First-principles data

Crystal	System	Functional	Ionization potential [eV]
(001) orthorhombic perovskite yttrium scandate surface	5.4 Å film	r2SCAN+D3(BJ)	6.04
AgMgRbTe2	slab cut parallel to the (100) plane, about 9 Å thick	HSE06	4.67